zinc-blende GaAs in F-43m, interstitial W, charge +1, spin 1/2, about C3v symmetry, nucleus: As with 4 Ga at 2.48 to 2.59 Å and 1 W at 2.78 Å, 2.78 Å from the atom with the most spin, mean of 3 alike
functional: DFT-HSE06
remark: the isotropic part lacks core polarization; in a test radical the isotropic part was over 25% off the all-electron value
⁷⁵As principal hyperfine coupling constant of smallest magnitude: -11.9 MHz
intermediate-magnitude principal value of the ⁷⁵As hyperfine tensor: -20.2 MHz
⁷⁵As principal hyperfine coupling constant of largest magnitude: 46.4 MHz